Calculated properties

1. gaseous HCl, 10 Pa in 100 Pa of N2: unimolecular rate theory on r2SCAN-D4//PBE0-D3(BJ) (remark: the same calculation in ωB97M-V missed its lab check on main-group rates) log10 of an upper bound on the total one-step unimolecular decomposition rate in s⁻¹ at 100 °C -52.3, log10 of an upper bound on the total one-step unimolecular decomposition rate in s⁻¹ at 200 °C -39.8, log10 of an upper bound on the total one-step unimolecular decomposition rate in s⁻¹ at 300 °C -31.7, log10 of an upper bound on the total one-step unimolecular decomposition rate in s⁻¹ at 400 °C -26.0
2. gaseous Hacac, 10 Pa in 100 Pa of N2, Hacac: acetylacetone (enol): unimolecular rate theory on r2SCAN-D4//PBE0-D3(BJ) (remark: the same calculation in ωB97M-V missed its lab check on main-group rates; faster routes may be missing) log10 of an upper bound on the total one-step unimolecular decomposition rate in s⁻¹ at 100 °C -30.5, log10 of an upper bound on the total one-step unimolecular decomposition rate in s⁻¹ at 200 °C -20.1, log10 of an upper bound on the total one-step unimolecular decomposition rate in s⁻¹ at 300 °C -13.4, log10 of an upper bound on the total one-step unimolecular decomposition rate in s⁻¹ at 400 °C -8.6, lower-limit temperature for total one-step unimolecular decomposition at 0.01 s⁻¹ 615 °C
3. gaseous W(C6H6)2, 10 Pa in N2 carrier gas at 100 Pa: unimolecular rate theory on PBE0-D3(BJ) (remark: the same calculation in ωB97M-V missed its lab check on main-group rates; the fastest channel needs a change of spin, so may be far slower; a ground state's spin is unsure) log10 of an upper bound on the total one-step unimolecular decomposition rate in s⁻¹ at 100 °C -34.3, log10 of an upper bound on the total one-step unimolecular decomposition rate in s⁻¹ at 200 °C -22.8, log10 of an upper bound on the total one-step unimolecular decomposition rate in s⁻¹ at 300 °C -15.4, log10 of an upper bound on the total one-step unimolecular decomposition rate in s⁻¹ at 400 °C -10.2, lower-limit temperature for total one-step unimolecular decomposition at 0.01 s⁻¹ 655 °C
4. gaseous SiBrI3, 10 Pa in N2 carrier gas at 100 Pa: unimolecular rate theory on PBE0-D3(BJ) (remark: the same calculation in ωB97M-V missed its lab check on main-group rates) log10 of an upper bound on the total one-step unimolecular decomposition rate in s⁻¹ at 100 °C -20.8, log10 of an upper bound on the total one-step unimolecular decomposition rate in s⁻¹ at 200 °C -13.5, log10 of an upper bound on the total one-step unimolecular decomposition rate in s⁻¹ at 300 °C -8.9, log10 of an upper bound on the total one-step unimolecular decomposition rate in s⁻¹ at 400 °C -5.7, lower-limit temperature for total one-step unimolecular decomposition at 0.01 s⁻¹ 580 °C
5. gaseous BH2I, 10 Pa in 100 Pa of N2: unimolecular rate theory on r2SCAN-D4//PBE0-D3(BJ) (remark: the same calculation in ωB97M-V missed its lab check on main-group rates) log10 of an upper bound on the total one-step unimolecular decomposition rate in s⁻¹ at 100 °C -36.8, log10 of an upper bound on the total one-step unimolecular decomposition rate in s⁻¹ at 200 °C -26.6, log10 of an upper bound on the total one-step unimolecular decomposition rate in s⁻¹ at 300 °C -20.0, log10 of an upper bound on the total one-step unimolecular decomposition rate in s⁻¹ at 400 °C -15.4
6. gaseous NbI3, 10 Pa in N2 carrier gas at 100 Pa: unimolecular rate theory on r2SCAN-D4//PBE0-D3(BJ) (remark: the same calculation in ωB97M-V missed its lab check on main-group rates) log10 of an upper bound on the total one-step unimolecular decomposition rate in s⁻¹ at 100 °C -26.2, log10 of an upper bound on the total one-step unimolecular decomposition rate in s⁻¹ at 200 °C -18.1, log10 of an upper bound on the total one-step unimolecular decomposition rate in s⁻¹ at 300 °C -12.9, log10 of an upper bound on the total one-step unimolecular decomposition rate in s⁻¹ at 400 °C -9.4, lower-limit temperature for total one-step unimolecular decomposition at 0.01 s⁻¹ 800 °C
7. gaseous cyclo[C(CO)CHCHCHCH], 10 Pa in N2 carrier gas at 100 Pa: unimolecular rate theory on PBE0-D3(BJ) (remark: the same calculation in ωB97M-V missed its lab check on main-group rates; faster routes may be missing) log10 of an upper bound on the total one-step unimolecular decomposition rate in s⁻¹ at 100 °C -30.2, log10 of an upper bound on the total one-step unimolecular decomposition rate in s⁻¹ at 200 °C -19.9, log10 of an upper bound on the total one-step unimolecular decomposition rate in s⁻¹ at 300 °C -13.3, log10 of an upper bound on the total one-step unimolecular decomposition rate in s⁻¹ at 400 °C -8.6, lower-limit temperature for total one-step unimolecular decomposition at 0.01 s⁻¹ 620 °C
8. gaseous CH3CH2CH3, 10 Pa in N2 carrier gas at 100 Pa: unimolecular rate theory on PBE0-D3(BJ) (remark: the same calculation in ωB97M-V missed its lab check on main-group rates) log10 of an upper bound on the total one-step unimolecular decomposition rate in s⁻¹ at 100 °C -31.1, log10 of an upper bound on the total one-step unimolecular decomposition rate in s⁻¹ at 200 °C -20.4, log10 of an upper bound on the total one-step unimolecular decomposition rate in s⁻¹ at 300 °C -13.5, log10 of an upper bound on the total one-step unimolecular decomposition rate in s⁻¹ at 400 °C -8.7, lower-limit temperature for total one-step unimolecular decomposition at 0.01 s⁻¹ 645 °C
9. gaseous ZrCl3, 10 Pa in N2 carrier gas at 100 Pa: unimolecular rate theory on PBE0-D3(BJ) (remark: the same calculation in ωB97M-V missed its lab check on main-group rates; a ground state's spin is unsure) log10 of an upper bound on the total one-step unimolecular decomposition rate in s⁻¹ at 100 °C -55.9, log10 of an upper bound on the total one-step unimolecular decomposition rate in s⁻¹ at 200 °C -41.3, log10 of an upper bound on the total one-step unimolecular decomposition rate in s⁻¹ at 300 °C -31.9, log10 of an upper bound on the total one-step unimolecular decomposition rate in s⁻¹ at 400 °C -25.3
10. gaseous TaF5, 10 Pa in 100 Pa of N2: unimolecular rate theory on ωB97M-V//PBE0-D3(BJ) (remark: this method missed its lab check on main-group rates; faster routes may be missing) log10 of an upper bound on the total one-step unimolecular decomposition rate in s⁻¹ at 100 °C -64.2, log10 of an upper bound on the total one-step unimolecular decomposition rate in s⁻¹ at 200 °C -45.5, log10 of an upper bound on the total one-step unimolecular decomposition rate in s⁻¹ at 300 °C -34.5, log10 of an upper bound on the total one-step unimolecular decomposition rate in s⁻¹ at 400 °C -26.7
11. gaseous RuOF3, 10 Pa in N2 carrier gas at 100 Pa: unimolecular rate theory on PBE0-D3(BJ) (remark: the same calculation in ωB97M-V missed its lab check on main-group rates; a ground state's spin is unsure) log10 of an upper bound on the total one-step unimolecular decomposition rate in s⁻¹ at 100 °C -25.8, log10 of an upper bound on the total one-step unimolecular decomposition rate in s⁻¹ at 200 °C -17.3, log10 of an upper bound on the total one-step unimolecular decomposition rate in s⁻¹ at 300 °C -11.9, log10 of an upper bound on the total one-step unimolecular decomposition rate in s⁻¹ at 400 °C -8.3, lower-limit temperature for total one-step unimolecular decomposition at 0.01 s⁻¹ 705 °C
12. gaseous CH4, 10 Pa in N2 carrier gas at 100 Pa: unimolecular rate theory on PBE0-D3(BJ) (remark: the same calculation in ωB97M-V missed its lab check on main-group rates) log10 of an upper bound on the total one-step unimolecular decomposition rate in s⁻¹ at 100 °C -46.3, log10 of an upper bound on the total one-step unimolecular decomposition rate in s⁻¹ at 200 °C -33.9, log10 of an upper bound on the total one-step unimolecular decomposition rate in s⁻¹ at 300 °C -25.8, log10 of an upper bound on the total one-step unimolecular decomposition rate in s⁻¹ at 400 °C -20.1
13. gaseous SiBr2I2, 10 Pa in 100 Pa of N2: unimolecular rate theory on CCSD(T)//PBE0-D3(BJ) (remark: the same calculation in ωB97M-V missed its lab check on main-group rates) log10 of an upper bound on the total one-step unimolecular decomposition rate in s⁻¹ at 100 °C -22.7, log10 of an upper bound on the total one-step unimolecular decomposition rate in s⁻¹ at 200 °C -14.9, log10 of an upper bound on the total one-step unimolecular decomposition rate in s⁻¹ at 300 °C -10.0, log10 of an upper bound on the total one-step unimolecular decomposition rate in s⁻¹ at 400 °C -6.6, lower-limit temperature for total one-step unimolecular decomposition at 0.01 s⁻¹ 625 °C
14. gaseous AlI3, 10 Pa in N2 carrier gas at 100 Pa: unimolecular rate theory on CCSD(T)//PBE0-D3(BJ) (remark: the same calculation in ωB97M-V missed its lab check on main-group rates; faster routes may be missing) log10 of an upper bound on the total one-step unimolecular decomposition rate in s⁻¹ at 100 °C -31.8, log10 of an upper bound on the total one-step unimolecular decomposition rate in s⁻¹ at 200 °C -21.9, log10 of an upper bound on the total one-step unimolecular decomposition rate in s⁻¹ at 300 °C -16.1, log10 of an upper bound on the total one-step unimolecular decomposition rate in s⁻¹ at 400 °C -12.0
15. gaseous NbBr5, 10 Pa in N2 carrier gas at 100 Pa: unimolecular rate theory on CCSD(T)//PBE0-D3(BJ) (remark: the same calculation in ωB97M-V missed its lab check on main-group rates) log10 of an upper bound on the total one-step unimolecular decomposition rate in s⁻¹ at 100 °C -11.8, log10 of an upper bound on the total one-step unimolecular decomposition rate in s⁻¹ at 200 °C -5.9, log10 of an upper bound on the total one-step unimolecular decomposition rate in s⁻¹ at 300 °C -2.4, log10 of an upper bound on the total one-step unimolecular decomposition rate in s⁻¹ at 400 °C -0.1, lower-limit temperature for total one-step unimolecular decomposition at 0.01 s⁻¹ 315 °C
16. gaseous CH3CHCO, 10 Pa in 100 Pa of N2: unimolecular rate theory on PBE0-D3(BJ) (remark: the same calculation in ωB97M-V missed its lab check on main-group rates; faster routes may be missing; the fastest channel needs a change of spin, so may be far slower) log10 of an upper bound on the total one-step unimolecular decomposition rate in s⁻¹ at 100 °C -28.0, log10 of an upper bound on the total one-step unimolecular decomposition rate in s⁻¹ at 200 °C -18.6, log10 of an upper bound on the total one-step unimolecular decomposition rate in s⁻¹ at 300 °C -12.6, log10 of an upper bound on the total one-step unimolecular decomposition rate in s⁻¹ at 400 °C -8.4, lower-limit temperature for total one-step unimolecular decomposition at 0.01 s⁻¹ 670 °C
17. gaseous Sc(Me-amd)Cp2, 10 Pa in 100 Pa of N2, Me-amd: N,N'-dimethylacetamidinate: unimolecular rate theory on ωB97M(2)//PBE0-D3(BJ) (remark: the same calculation in ωB97M-V missed its lab check on main-group rates; faster routes may be missing) log10 of an upper bound on the total one-step unimolecular decomposition rate in s⁻¹ at 100 °C -22.2, log10 of an upper bound on the total one-step unimolecular decomposition rate in s⁻¹ at 200 °C -14.4, log10 of an upper bound on the total one-step unimolecular decomposition rate in s⁻¹ at 300 °C -9.6, log10 of an upper bound on the total one-step unimolecular decomposition rate in s⁻¹ at 400 °C -6.1, lower-limit temperature for total one-step unimolecular decomposition at 0.01 s⁻¹ 575 °C
18. gaseous TiCpCl3, 10 Pa in 100 Pa of N2: unimolecular rate theory on ωB97M-V//PBE0-D3(BJ) (remark: this method missed its lab check on main-group rates; unsure, as CCSD(T) disagrees) log10 of an upper bound on the total one-step unimolecular decomposition rate in s⁻¹ at 100 °C -20.8, log10 of an upper bound on the total one-step unimolecular decomposition rate in s⁻¹ at 200 °C -12.3, log10 of an upper bound on the total one-step unimolecular decomposition rate in s⁻¹ at 300 °C -6.8, log10 of an upper bound on the total one-step unimolecular decomposition rate in s⁻¹ at 400 °C -3.0, lower-limit temperature for total one-step unimolecular decomposition at 0.01 s⁻¹ 430 °C
19. gaseous MoOCl3, 10 Pa in N2 carrier gas at 100 Pa: unimolecular rate theory on ωB97M(2)//PBE0-D3(BJ) (remark: the same calculation in ωB97M-V missed its lab check on main-group rates; faster routes may be missing) log10 of an upper bound on the total one-step unimolecular decomposition rate in s⁻¹ at 100 °C -30.6, log10 of an upper bound on the total one-step unimolecular decomposition rate in s⁻¹ at 200 °C -19.8, log10 of an upper bound on the total one-step unimolecular decomposition rate in s⁻¹ at 300 °C -13.9, log10 of an upper bound on the total one-step unimolecular decomposition rate in s⁻¹ at 400 °C -9.8, lower-limit temperature for total one-step unimolecular decomposition at 0.01 s⁻¹ 775 °C
20. gaseous IrI3, 10 Pa in N2 carrier gas at 100 Pa: unimolecular rate theory on CCSD(T)//PBE0-D3(BJ) (remark: the same calculation in ωB97M-V missed its lab check on main-group rates; the program warned about an electronic state; a ground state's spin is unsure; spin-orbit coupling is treated only roughly) log10 of an upper bound on the total one-step unimolecular decomposition rate in s⁻¹ at 100 °C -3.8, log10 of an upper bound on the total one-step unimolecular decomposition rate in s⁻¹ at 200 °C -0.8, log10 of an upper bound on the total one-step unimolecular decomposition rate in s⁻¹ at 300 °C 1.0, log10 of an upper bound on the total one-step unimolecular decomposition rate in s⁻¹ at 400 °C 2.2, lower-limit temperature for total one-step unimolecular decomposition at 0.01 s⁻¹ 155 °C
21. gaseous Rh(EtCp)(chd), 10 Pa in 100 Pa of N2, chd: 1,3-cyclohexadiene: unimolecular rate theory on PBE0-D3(BJ) (remark: the same calculation in ωB97M-V missed its lab check on main-group rates; faster routes may be missing; the fastest channel needs a change of spin, so may be far slower) log10 of an upper bound on the total one-step unimolecular decomposition rate in s⁻¹ at 100 °C -25.1, log10 of an upper bound on the total one-step unimolecular decomposition rate in s⁻¹ at 200 °C -15.3, log10 of an upper bound on the total one-step unimolecular decomposition rate in s⁻¹ at 300 °C -8.9, log10 of an upper bound on the total one-step unimolecular decomposition rate in s⁻¹ at 400 °C -4.4, lower-limit temperature for total one-step unimolecular decomposition at 0.01 s⁻¹ 470 °C
22. gaseous PF3, 10 Pa in N2 carrier gas at 100 Pa: unimolecular rate theory on CCSD(T)//PBE0-D3(BJ) (remark: the same calculation in ωB97M-V missed its lab check on main-group rates) log10 of an upper bound on the total one-step unimolecular decomposition rate in s⁻¹ at 100 °C -62.1, log10 of an upper bound on the total one-step unimolecular decomposition rate in s⁻¹ at 200 °C -46.2, log10 of an upper bound on the total one-step unimolecular decomposition rate in s⁻¹ at 300 °C -35.9, log10 of an upper bound on the total one-step unimolecular decomposition rate in s⁻¹ at 400 °C -28.7
23. gaseous CH3I, 10 Pa in 100 Pa of N2: unimolecular rate theory on ωB97M-V//PBE0-D3(BJ) (remark: this method missed its lab check on main-group rates) log10 of an upper bound on the total one-step unimolecular decomposition rate in s⁻¹ at 100 °C -19.3, log10 of an upper bound on the total one-step unimolecular decomposition rate in s⁻¹ at 200 °C -12.9, log10 of an upper bound on the total one-step unimolecular decomposition rate in s⁻¹ at 300 °C -8.7, log10 of an upper bound on the total one-step unimolecular decomposition rate in s⁻¹ at 400 °C -5.7, lower-limit temperature for total one-step unimolecular decomposition at 0.01 s⁻¹ 600 °C
24. gaseous CHCCHO, 10 Pa in N2 carrier gas at 100 Pa: unimolecular rate theory on ωB97M(2)//PBE0-D3(BJ) (remark: the same calculation in ωB97M-V missed its lab check on main-group rates; faster routes may be missing) log10 of an upper bound on the total one-step unimolecular decomposition rate in s⁻¹ at 100 °C -36.2, log10 of an upper bound on the total one-step unimolecular decomposition rate in s⁻¹ at 200 °C -25.3, log10 of an upper bound on the total one-step unimolecular decomposition rate in s⁻¹ at 300 °C -18.3, log10 of an upper bound on the total one-step unimolecular decomposition rate in s⁻¹ at 400 °C -13.5